Within r2SCAN, Ta<sub>6</sub>Cr<sub>5</sub>Al [Immm] is found to have an electronic density of states at the Fermi level N(E<sub>F</sub>) of 0.78 per eV per atom. Within r2SCAN, Ni<sub>2</sub>AuAl [P4/mmm] is found to have an electronic density of states at the Fermi level N(E<sub>F</sub>) of 0.50 per eV per atom. Within r2SCAN+rVV10, AgTi3Te6 [R-3] is found to have an electronic density of states at the Fermi level N(E<sub>F</sub>) of 0.48 per eV per atom. Within r2SCAN, Hf<sub>2</sub>TiNi<sub>3</sub>PdAs<sub>4</sub> [Pm] is found to have an electronic density of states at the Fermi level N(E<sub>F</sub>) of 0.17 per eV per atom.